Calculated properties

At the SevenNet-l3i5 (machine-learned potential) level, Pd₇Ge₂Si₂ (P3m1) (remark: doubtful: it relaxed to a cell whose proportions differ from the given one's by over 8%) shows a formation enthalpy of -0.45 eV atom⁻¹.
At the hybrid DFT (HSE06) level, KGaTe2 (I-42d) shows a formation enthalpy of -0.79 eV atom⁻¹.